Simulation summary

- Ni2CoSn in F-43m: MACE-MPA-0 (machine-learned potential) (remark: not the ground state) c11 166.8 GPa, c12 176.2 GPa, c44 95.75 GPa
- TaVN2 in P3m1: SevenNet-0 (machine-learned potential) c11 188.5 GPa, c12 262.1 GPa, c13 183.5 GPa, c33 503.2 GPa, c44 18.44 GPa
- BiAlSb2 in P-4m2: PBE (remark: doubtful: the cell is unstable against strain in DFT) c11 47.93 GPa, c12 24.73 GPa, c13 33.73 GPa, c33 60.14 GPa, c44 -17.66 GPa
- elemental sulfur in Pm-3m: MACE-MPA-0 (machine-learned potential) c11 78.09 GPa, c12 108.0 GPa, c44 19.98 GPa
- CuZnO2 in P-6m2: PBE (remark: doubtful: the cell is unstable against strain in DFT) c11 145.5 GPa, c12 156.4 GPa, c13 124.1 GPa, c33 173.1 GPa, c44 48.48 GPa, G_Hill 19.64 GPa
- PbHgS2 in P-4m2: PET-OMat-S (machine-learned potential) (remark: doubtful: the cell is unstable against strain in DFT) c11 51.28 GPa, c12 31.43 GPa, c13 37.85 GPa, c33 49.49 GPa, c44 -13.62 GPa
- nickel in Fm-3m: PBE (remark: doubtful) c11 281.8 GPa [experiment: C11 250 GPa (rounded values)]
- MgAl2PbO6 in P4/mmm: MACE-MPA-0 (machine-learned potential) c11 215.0 GPa, c12 106.5 GPa, c13 102.2 GPa, c33 210.4 GPa, c44 -372.0 GPa
- lanthanum lutetium oxide in P3m1: MACE-MPA-0 (machine-learned potential) c11 169.3 GPa, c12 150.2 GPa, c13 74.79 GPa, c33 147.1 GPa, c44 49.57 GPa
- NaGaTe2 in I4/mcm, on the lattice of NaInTe2: LDA c11 23.05 GPa, c12 24.05 GPa, c13 2.21 GPa, c33 64.90 GPa, c44 3.78 GPa
- RbGaF4 in I-4m2, lattice fixed to that of CsGaF4: PBE c11 -12.26 GPa, c12 36.33 GPa, c13 0.24 GPa, c33 8.89 GPa, c44 -2.98 GPa
- Ru7Pt in Im-3m: PET-OMat-S (machine-learned potential) c11 5.72 GPa, c12 353.4 GPa, c44 150.0 GPa
- ScAl2BSb4 in P3m1: PET-MAD-S 1.6 (machine-learned potential) c11 71.76 GPa, c12 22.60 GPa, c13 37.73 GPa, c33 131.3 GPa, c44 -21.56 GPa
- BaPbBr6 in R-3m: PBEsol (remark: doubtful: the cell is unstable against strain in DFT) c11 8.98 GPa, c12 15.32 GPa, c13 23.99 GPa, c33 62.69 GPa, c44 10.91 GPa
- B2NP in P-6m2, lattice fixed to that of B2NAs: rev-vdW-DF2 (remark: doubtful) c11 149.2 GPa, c12 272.8 GPa, c13 -10.69 GPa, c33 28.81 GPa, c44 20.12 GPa
- magnesium titanium trioxide in P4mm: PBE (remark: doubtful: the cell is unstable against strain in DFT) c11 157.0 GPa, c12 33.89 GPa, c13 33.36 GPa, c33 64.96 GPa, c44 -100.5 GPa
- CdIn2HfO6 in P-6m2: MACE-MPA-0 (machine-learned potential) c11 154.7 GPa, c12 200.7 GPa, c13 49.77 GPa, c33 70.10 GPa, c44 29.90 GPa
- Hf2As2S in P-3m1: PET-OMAD-S+D3(BJ) (machine-learned potential) (remark: doubtful: it relaxed to a cell whose proportions differ from the given one's by over 8%) c11 153.7 GPa, c12 24.77 GPa, c13 9.46 GPa, c33 77.52 GPa, c44 -39.91 GPa
- PdIrGe in P63/mmc: MACE-MPA-0 (machine-learned potential) c11 216.0 GPa, c12 306.6 GPa, c13 153.7 GPa, c33 349.6 GPa, c44 43.36 GPa
- LaZnSb2 in P4/nmm: MACE-MPA-0 (machine-learned potential) (remark: doubtful: it relaxed to a cell whose proportions differ from the given one's by over 8%) c11 77.49 GPa, c12 41.08 GPa, c13 30.08 GPa, c33 55.33 GPa, c44 -24.00 GPa
- SbTaC2 in R3m: r2SCAN+rVV10 (remark: doubtful: the cell is unstable against strain in DFT) c11 227.3 GPa, c12 85.81 GPa, c13 4.40 GPa, c33 33.33 GPa, c44 -8.40 GPa
- Cr2PCl in P-4m2: PBE (remark: doubtful: the cell is unstable against strain in DFT) c11 74.40 GPa, c12 15.00 GPa, c13 38.35 GPa, c33 127.1 GPa, c44 -14.20 GPa
- In2AuBi in F-43m: PET-OMat-S (machine-learned potential) c11 38.62 GPa, c12 46.68 GPa, c44 -9.89 GPa
- fcc elemental tantalum: revPBE (remark: doubtful: the cell is unstable against strain in DFT) c11 119.3 GPa, c12 220.8 GPa, c44 68.58 GPa
- K3In3Bi2 in P-6m2: PET-OMat-S (machine-learned potential) c11 18.36 GPa, c12 28.35 GPa, c13 10.93 GPa, c33 27.33 GPa, c44 3.85 GPa
- AgAu2Ga in F-43m: PET-MAD-S 1.6 (machine-learned potential) c11 75.20 GPa, c12 101.4 GPa, c44 0.70 GPa
- CuNbS3 in R3c: MACE-MPA-0+D3(BJ) (machine-learned potential) c11 57.77 GPa, c12 124.7 GPa, c13 57.26 GPa, c33 111.6 GPa, c44 -165.6 GPa
- copper indium selenide in P63/mmc: PBEsol+U c11 60.25 GPa, c12 32.51 GPa, c13 42.84 GPa, c33 182.8 GPa, c44 -1.92 GPa
- PbZnS2 in R3m: PET-OMat-S (machine-learned potential) c11 63.93 GPa, c12 29.84 GPa, c13 19.37 GPa, c33 46.02 GPa, c44 -12.15 GPa
- AgLaTa2O7 in P4/mmm: SevenNet-l3i5 (machine-learned potential) c11 251.1 GPa, c12 7.57 GPa, c13 54.96 GPa, c33 127.6 GPa, c44 -354.0 GPa
- SrIn2Si2 in P4mm: PET-OMat-S (machine-learned potential) c11 60.75 GPa, c12 27.21 GPa, c13 23.28 GPa, c33 52.02 GPa, c44 -10.36 GPa
- VH in Fm-3m, on the lattice of NiH: PET-OMat-S (machine-learned potential) c11 468.3 GPa, c12 469.7 GPa, c44 -130.8 GPa